Calculated properties

formula  symmetry  system  method  remark  result
SrZrTeO₆  P312  -  GGA-PBEsol  without LO-TO splitting  highest zone-center phonon frequency 668 cm-1
Sc₂Pd₂Pb  P4/mbm  -  GGA-PBEsol  doubtful  density of states within about 0.2 eV of the Fermi level 0.515 states/eV per atom
AsH4Br  P4/nmm  -  GLLB-SC  doubtful  hole mass (harmonic mean over directions) 1.665 m_e
Lu₆MnAs₂  P6̄2m  on the lattice of Sc6MnAs2  PBEsol+DMFT  -  computed band gap 0.00 eV
Pb₄SnSe₂Te₃  Imm2  +4.5% biaxial strain in the (010) plane  GGA-PBEsol  -  mean electron effective mass 0.14 m_e
C₁₀F₈  P2₁/c  -  HISS  doubtful: the k-points may have missed a band edge, or a crossing of bands  mean electron effective mass 6.55 m_e
Rh₃Ni₂Cu  P3m1  -  GGA-PBEsol  -  volume 12.4 Å³/atom
ZrCo3Al2  P4/mmm  -  r²SCAN  -  density of states within about 0.2 eV of the Fermi level 0.507 states/eV per atom; shear modulus (Hill average) 95.90 GPa; Young's modulus (Hill average) 244.4 GPa; elastic constant C11 322.9 GPa; elastic constant C12 83.71 GPa; elastic constant C13 126.0 GPa
La4Pd3Rh  Cm  Cc order  HSE  doubtful: it includes the strain energy of another functional's geometry  formation energy -0.95 eV/atom
Y4CNS2  P2/m  +1.6% biaxial strain in the (001) plane  HSE03  -  volume 18.6 Å³/atom
Pb₆CdSnTe₈  P2/m  -  SevenNet-0 (machine-learned potential)  -  lowest optical phonon at the zone centre (negative if imaginary) 26.94 cm⁻¹
RbKCu₄Cl₄I₂  Pm  +3% biaxial strain in the (100) plane  GGA-PBEsol  -  mean electron effective mass 0.36 m_e
Ti₆Y₂N  P3̄m1  at 3 GPa  PBEsol+DMFT  -  largest lasting moment of a d shell in the paramagnet 0.176 μB; largest instantaneous moment of a d shell 1.635 μB; mass enhancement of the quasiparticles 1.217
Zr₃NiGa₂Al₃  P6̄2m  -  SevenNet-l3i5 (machine-learned potential)  without LO-TO splitting  highest zone-center phonon frequency 306 cm-1
Mg₂SnCdS₄  C2/m  on the lattice of Mg2SnCdSe4  GGA-PBEsol  -  shear modulus (Hill average) 22.33 GPa; Young's modulus (Hill average) 56.21 GPa; Poisson's ratio (Hill average) 0.258; longitudinal speed of sound in a polycrystal 4.261 km/s; transverse speed of sound in a polycrystal 2.432 km/s
LiBaSrO₆At  F4̄3m  -  GGA-PBEsol  -  volume 13.6 Å³/atom